Compound & Symmetry & System & Theory & Remark & Result & experiment \\
\hline
GeSi2 & Cm, No. 8 & at 6 GPa & mBJ & - & directionally averaged hole effective mass (harmonic mean) 0.256 m0 & - \\
antifluorite Li2Se & Fm-3m, No. 225 & - & PBE+D3 & - & directionally averaged hole effective mass (harmonic mean) 0.567 m0 & - \\
LiRuN & P63mc, No. 186 & - & PBE & doubtful: the gap is so narrow that the bands may be inverted & directionally averaged hole effective mass (harmonic mean) 0.611 m0 & - \\
LiCdP & F-43m, No. 216 & fixed LiZnP cell & PBE & - & directionally averaged hole effective mass (harmonic mean) 0.215 m0 & - \\
Hf3Si3N8 & P-6, No. 174 & - & PBEsol & doubtful & directionally averaged hole effective mass (harmonic mean) 1.956 m0 & - \\
Mg2GeSiO6 & R3, No. 146 & - & PBEsol & - & directionally averaged hole effective mass (harmonic mean) 2.198 m0 & - \\
ZrPtS4 & P2/m, No. 10 & under biaxial strain of -0.75% in the (100) plane & rev-vdW-DF2 & - & directionally averaged hole effective mass (harmonic mean) 0.576 m0; elastic strain energy 1.084 meV/atom; average in-plane stress (tensile positive) -1.063 GPa & - \\
CdZn5S3Se3 & P3m1, No. 156 & - & PBEsol & - & directionally averaged hole effective mass (harmonic mean) 0.295 m0 & - \\
Ca3BN3 & P4/mmm, No. 123 & uniaxial [100] strain of +2.25%, laterally clamped & LDA & doubtful & directionally averaged hole effective mass (harmonic mean) 0.618 m0 & - \\
GeSi3O8 & Cmmm & +0.8% biaxial strain in the (001) plane & PBE & - & directionally averaged hole effective mass (harmonic mean) 1.310 m0 & - \\
MgCd3S2Se2 & Cm & -3% biaxial strain in the (001) plane & PBEsol & - & directionally averaged hole effective mass (harmonic mean) 0.261 m0; elastic strain energy 9.473 meV/atom; average in-plane stress (tensile positive) -1.862 GPa & - \\
Ga3AlAs3P & Amm2, No. 38 & - & r2SCAN & - & directionally averaged hole effective mass (harmonic mean) 0.185 m0 & - \\
cubic K2Sn2O3 & - & under biaxial strain of +1.6% in the (111) plane & PBEsol & - & directionally averaged hole effective mass (harmonic mean) 0.219 m0; elastic strain energy 1.483 meV/atom; average in-plane stress (tensile positive) 0.873 GPa & - \\
Hf3ZrSe8 & P-42m & - & AM05 & doubtful & directionally averaged hole effective mass (harmonic mean) 0.685 m0 & - \\
Al4P3As & Cm & - & PBE+D3 & - & directionally averaged hole effective mass (harmonic mean) 0.323 m0 & - \\
KLaBiTaO6 & P4mm, No. 99 & - & PBE & doubtful & directionally averaged hole effective mass (harmonic mean) 1.075 m0 & - \\
InGaAlP3 & Imm2 & - & PBEsol & - & directionally averaged hole effective mass (harmonic mean) 0.235 m0 & - \\
NaYZr2O6 & Fm-3m, No. 225 & - & optB88-vdW & doubtful & directionally averaged hole effective mass (harmonic mean) 1.333 m0 & - \\
KLiNb2O6 & C2, No. 5 & - & rSCAN & doubtful & directionally averaged hole effective mass (harmonic mean) 1.771 m0 & - \\
MgSiO3 & C2/m, No. 12 & under biaxial strain of +4.5% in the (001) plane & PBE & doubtful & directionally averaged hole effective mass (harmonic mean) 3.193 m0 & - \\
HfPtS2Se2 & - & 2D sheet, biaxial in-plane strain ε = +3.2% & SCAN & doubtful & directionally averaged hole effective mass (harmonic mean) 0.427 m0 & - \\
Pb2TiSnO6 & Amm2, No. 38 & strained +2.4% in shear between [010] and [001] & PBEsol & doubtful: the cells may differ in a second way, such as a distortion that only some of them made, so their differences needn't come from the stated change & directionally averaged hole effective mass (harmonic mean) 0.800 m0; elastic strain energy 0.687 meV/atom; τ 1.194 GPa & - \\
Hf2ZrGeO8 & Cm, No. 8 & - & r2SCAN & doubtful & directionally averaged hole effective mass (harmonic mean) 5.176 m0 & - \\
La2YAlO6 & P-6m2, No. 187 & - & mBJ & doubtful & directionally averaged hole effective mass (harmonic mean) 2.748 m0 & - \\
LaTaN2O & Fmmm, No. 69 & uniaxial [010] strain of -2% & r2SCAN & doubtful & directionally averaged hole effective mass (harmonic mean) 0.318 m0 & - \\
CrSi2 & P6422 & +1.2% uniaxial strain along [0001] & PBE & - & directionally averaged hole effective mass (harmonic mean) 1.115 m0; elastic strain energy 1.817 meV/atom; uniaxial normal stress (compression negative) 4.182 GPa & unstrained CrSi2 (C40, P6222): hole mass = 5 m_e (density-of-states, approximate) \\
CdTe2 & Pa-3, No. 205 & - & rSCAN & - & directionally averaged hole effective mass (harmonic mean) 0.324 m0 & - \\
Ca5CdO6 & Cm & +0.75% uniaxial strain along [100] & PBE & - & directionally averaged hole effective mass (harmonic mean) 1.996 m0 & - \\
HfSiO4 & R-3m & - & r2SCAN & - & directionally averaged hole effective mass (harmonic mean) 0.944 m0 & - \\
rock-salt AgCl & Fm-3m, No. 225 & strained +4.5% in shear between [001] and [110] & GFN1-xTB (tight binding) & doubtful & directionally averaged hole effective mass (harmonic mean) 0.914 m0 & - \\
Sn2Zn2SSe3 & Pm & at 2 GPa & LDA & - & directionally averaged hole effective mass (harmonic mean) 0.705 m0 & - \\
Rb3Ge3Br2ClI6 & Cm, No. 8 & - & PBEsol & - & directionally averaged hole effective mass (harmonic mean) 0.072 m0 & - \\